{"compound": "Al2O2(CO3)", "space_group": "P-1", "method": "r²SCAN+rVV10", "formation energy [eV/atom]": -2.6}
{"compound": "GaGeF7", "space_group": "C2221", "method": "r²SCAN+rVV10", "formation energy [eV/atom]": -2.7}
{"compound": "VB2O4", "space_group": "P21/c", "method": "r²SCAN+U", "volume [Å³/atom]": 9}
{"compound": "LiV3Rh4Sb4", "space_group": "P-43m, no. 215", "method": "r2SCAN", "volume [Å³/atom]": 18}
{"compound": "BaY2TiO6", "space_group": "C2/m, no. 12", "method": "r2SCAN", "density [g/cm³]": 4.89, "energy above competing phases [meV/atom]": 103, "cohesive energy [eV/atom]": 6.74}
{"compound": "LiH", "space_group": "F-43m, no. 216", "method": "HSEsol", "formation energy [eV/atom]": -0.4, "measured": "LiH (rock-salt, Fm-3m): formation enthalpy = -21.61 kcal/mol (298 K)"}
{"compound": "(100)-oriented Cd6BeNiCr16S32 surface", "space_group": "Cm, no. 8", "method": "r2SCAN", "remark": "may be polar", "surface energy [J/m2]": 1.0}
{"compound": "WRe3C2", "space_group": "P63/mmc, no. 194", "method": "r2SCAN", "volume [Å³/atom]": 12}
{"compound": "VB4", "space_group": "Pnnm, no. 58", "method": "r2SCAN", "density [g/cm³]": 4.00, "energy above competing phases [meV/atom]": 144, "cohesive energy [eV/atom]": 6.21, "states at Fermi level [per eV per atom]": 0.31}
{"compound": "CBi", "space_group": "P-3", "method": "r²SCAN+rVV10", "volume [Å³/atom]": 22}
{"compound": "YCu3O3", "space_group": "Im-3, no. 204", "method": "r2SCAN", "net magnetic moment [μB/atom]": 0.0}
{"compound": "Pb3O2", "space_group": "Cmme", "method": "r²SCAN+rVV10", "volume [Å³/atom]": 22}
{"compound": "SrGa4O7", "space_group": "P63/m, no. 176", "method": "r²SCANh", "formation energy [eV/atom]": -2.3}
{"compound": "SrSn2Sb2As4", "space_group": "P3m1, no. 156", "method": "r2SCAN", "net magnetic moment [μB/atom]": 0.0}
{"compound": "Mg3RuO5", "space_group": "Pmmm, no. 47", "method": "r2SCAN", "density [g/cm³]": 3.89, "energy above competing phases [meV/atom]": 249, "cohesive energy [eV/atom]": 4.98, "states at Fermi level [per eV per atom]": 0.13}
{"compound": "Co2Ni3B2", "space_group": "C2/c, no. 15", "method": "r2SCAN", "formation energy [eV/atom]": -0.2}